Computed values

According to rev-vdW-DF2, PbS [#63] (under 8 GPa) has an electron effective mass m* of 0.14 m_0. In experiments on PbS (Fm-3m) at ambient pressure, the electron mass is 0.1 m_e.
At the DFT-PBEsol level, BaCaPb [#62] (remark: doubtful: the gap is so narrow that the bands may be inverted) shows an electron effective mass m* of 0.12 m_0.